Calculated properties

When the gas-phase dissociation MoO2Cl(NEtMe) → MoO2(NEtMe) + Cl is calculated with r2SCAN-D4//ωB97X-D3(BJ) (remark: not checked against measurements), the bond dissociation energy at 0 K is 4.47 eV.
We ran rev-vdW-DF2//r2SCAN+rVV10 on the reaction MeSO3H → O3SMe* + H* (by O-H scission; MeSO3H = methanesulfonic acid) on bare molybdenum(110) (A = 1.12 nm² per cell) (remark: not checked against measurements) and found that its reaction energy (from the separated reactants to the adsorbed products, with the surface annealed) is -3.16 eV.
When tetragonal Al2Ru [I4/mmm, #139] (r2SCAN-optimized geometry) is calculated with DFT (r2SCAN) (remark: its Fermi surface is small, so slight doping could change this greatly; it has a gap, or nearly one, in some functional, so may be no metal), the mean Fermi velocity is 2.82 ×10⁵ m/s.
When a free-standing (110) film of 8 cation layers cut from zinc blende (F-43m) ZnO (indexed with a = 4.5 Å, b = 4.5 Å, c = 4.5 Å, no adsorbates) is calculated with r2SCAN+rVV10 (remark: not checked against measurements), the mean bond length in cation layer 1 (counted from the surface, mean of both faces) is 1.877 Å, the mean bond length in cation layer 2 (counted from the surface, mean of both faces) is 1.968 Å, the mean bond length in cation layer 3 (counted from the surface, mean of both faces) is 1.972 Å and the mean bond length in cation layer 4 (counted from the surface, mean of both faces) is 1.969 Å.